First-principles data

GW (G0W0@HSE06) run on carborundum [#156], (11-20)-plane biaxial strain: +3%, cell clamped out of plane finished: calculated band gap = 2.78 eV; vs expt.: unstrained SiC (6H, P63mc): band gap 2.86 eV (298 K, indirect)
optB88-vdW run on MgCdZn2S4 [Cm] finished: mean electron mass = 0.17 m_e
SCAN+rVV10 run on wurtzite MnO [P63mc] (remark: not the ground state) finished: density of states within about 0.2 eV of the Fermi level = 0.051 states/eV per atom, spin polarisation near the Fermi level = 99.99 %, largest spin moment on one atom = 4.495 μB; vs expt.: MnO (Fm-3m): ordered moment 5 μB (for Mn, neutron diffraction)
PBEsol run on As2O8ScY [#119] finished: static permittivity = 12.6
PBEsol run on LaLuSi2O7 [C2] finished: energy of formation = -3.25 eV/atom
GW (G0W0@PBE) run on magnesium dicarbide [#136] finished: calculated smallest direct gap = 4.786 eV
r²SCAN run on Cl6MnPt [#148] finished: volume = 22.1 Å³/atom
evGW@r²SCAN run on AgAlSTe [#24] finished: calculated smallest direct gap = 2.453 eV